Calculated properties

adsorbed atomic Mo on the Si-terminated surface of (112)-oriented C11b MoSi2, top atoms rearranged into the most stable geometry found in the bulk-terminated surface cell; r2SCAN meta-GGA (remark: not checked against measurements; a lower path may exist; may depend on the cell's size; uses lower magnetic states in which it wasn't relaxed; this form of the face wouldn't be stable in equilibrium); Vineyard attempt frequency (along [11-1]): 46 THz; magnitude of the saddle's imaginary frequency (along [11-1]): 3.6 THz
the La adatom on Si-terminated ThSi2-type LaSi2(101), top atoms shifted to the lowest form found in the cut's own cell; r2SCAN meta-GGA (remark: not checked against measurements; its lowest form is La on Si's site plus Si adatom; a lower path may exist; uses lower magnetic states in which it wasn't relaxed; this form of the face wouldn't be stable in equilibrium); Vineyard attempt frequency (across [010]): 40 THz; magnitude of the saddle's imaginary frequency (across [010]): 1.3 THz